PET-OMat-S (machine-learned potential) predicts that Al2InNAs2 in No. 44 has a lowest optical phonon frequency at Γ (imaginary shown as negative) of 96.03 cm⁻¹.